- Q³ α-cristobalite SiO2(101) surface (4.9 SiOH nm⁻²), band of the umbrella of CH3 bonded to N (6 modes per cell) at the reacting site after the step O-H* + HfCp(NMe2)3 → O-Hf(NMe2)3* + CpH, cell area 1.6 nm²: rev-vdW-DF2 (remark: such values missed their lab check in r2SCAN+rVV10; the product may have lower forms) intensity-weighted mean harmonic frequency 1398 cm⁻¹